Computed values

r2SCAN meta-GGA predicts that triclinic MgBeGe₂AsP₃ in P1 has a formation enthalpy of -0.31 eV atom⁻¹.
HSE06 hybrid DFT predicts that hexagonal GeTe₂ in P6₃mc (remark: doubtful) has a density of states N(E) averaged over approximately EF ± 0.2 eV of 0.504 states/eV per atom.
r2SCAN meta-GGA gives orthorhombic ordered Sn₀.₂Si₀.₈C in Imm2 (remark: without LO-TO splitting) an ω_max(Γ) of 876 cm⁻¹.
HSE06+D3(BJ) gives triclinic AsSe₃S₂F in P1 a V/N of 23.9 Å³/atom.
r2SCAN+rVV10 predicts that rhombohedral ordered W₀.₅Mo₀.₅Te₂ in R3m (remark: without LO-TO splitting) has an ω_max(Γ) of 292 cm⁻¹.
r2SCAN meta-GGA predicts that rhombohedral Cs₂SrS₂O₈ in R-3m has a V/N of 16.7 Å³/atom.
PET-OMAD-S (machine-learned potential) gives trigonal MgLaCuP₂ in P3m1 a c44 of 35.05 GPa, a Poisson's ratio (Voigt–Reuss–Hill average) of 0.303, a polycrystalline longitudinal elastic wave velocity vl of 5.078 km s⁻¹, an isotropic aggregate VS of 2.699 km s⁻¹ and an elastic Debye temperature θD of 331.2 K.
MACE-MPA-0 (machine-learned potential) predicts that Al2CO in R-3m (+1% biaxial strain in the (11-20) plane) has a V/N of 10.5 Å³/atom.
DFT (PBEsol) predicts that Mn2RuC6As6 in P-31m has a lowest Γ-point phonon frequency excluding acoustic modes (imaginary reported as negative) of 12.96 cm⁻¹.
DFT (PBEsol) gives monoclinic BaSr₂WO₆ in C2/m a formation enthalpy of -2.73 eV atom⁻¹.
rev-vdW-DF2 gives BaSr3Ni4Si4 in I4mm a density of states N(E) averaged over approximately EF ± 0.4 eV of 0.672 states/eV per atom.
AM05 predicts that In4Al3As2P5 in R3m (remark: doubtful: it includes the strain energy of another functional's geometry) has a formation enthalpy of -0.30 eV atom⁻¹.
M08-HX predicts that tetragonal GaAl₂P₂As in I-4m2 has a calculated energy gap of 4.14 eV.
AM05 predicts that cubic ZrNb in Fd-3m has a density of states N(E) averaged over approximately EF ± 0.2 eV of 1.694 states/eV per atom and an avg. Fermi velocity vF of 4.215 10⁵ m/s.
DFT (PBEsol) predicts that hexagonal BaPtZn in P6₃/mmc (+1% uniaxial strain along [11-20]) (remark: without LO-TO splitting) has an ω_max(Γ) of 180 cm⁻¹.
DFT (PBEsol) gives Bi4Te3O4 in Amm2 a calculated energy gap of 0.00 eV.
HISS predicts that rhombohedral InGa₅B₂Sb₈ in R3m (-1% uniaxial strain along [11-20]) has a calculated energy gap of 0.00 eV.
DFT (PBEsol) predicts that monoclinic Hf₂ZrS₆ in Cm (remark: doubtful) has a total (electronic + ionic) dielectric constant of 36.8.
DD-r2SCANH+SOC predicts that rhombohedral ordered In₀.₇₅Al₀.₂₅N in R3m has a calculated minimum direct band gap of 1.273 eV.
PET-MAD-S 1.6 (machine-learned potential) predicts that monoclinic ZrTe₃ in P2₁/m (remark: doubtful: it includes the strain energy of another functional's geometry) has a formation enthalpy of -0.83 eV atom⁻¹.
PBEsol+DMFT predicts that tetragonal CaFeCoP₂ in I-4m2 has a calculated energy gap of 0.00 eV.
WC gives hexagonal CaAg₂Ga₃ in P6/mmm a density of states N(E) averaged over approximately EF ± 0.2 eV of 0.271 states/eV per atom.
RS-DDH predicts that rhombohedral CdZn₃S₃Se in R3m has a calculated energy gap of 2.53 eV.
DFT (PBEsol) gives monoclinic NaLi₂N₉ in C2/m (remark: doubtful: two programs disagree under PBEsol) a formation enthalpy of -0.18 eV atom⁻¹.